the 180° domain boundary on (10-10) in wurtzite Ga$_{0.750}$Y$_{0.250}$N (zigzag IDB*, single disorder realization, 216 sites) was studied in r2SCAN+rVV10, where its single-domain lattice parameter a equals 3.347 Å and its c-axis lattice constant of the single-domain state equals 5.251 Å.

Within scalar-relativistic r2SCAN, an isolated neutral Ru–Sn atom pair (lowest electronic state identified) is found to have a HOMO level at 0.8 Å separation of -5.05 eV, a HOMO level at 0.9 Å separation of -5.16 eV, a HOMO level at 1 Å separation of -4.79 eV, a HOMO level at 1.1 Å separation of -4.58 eV, a HOMO level at 1.2 Å separation of -4.15 eV and a HOMO level at 1.3 Å separation of -4.08 eV.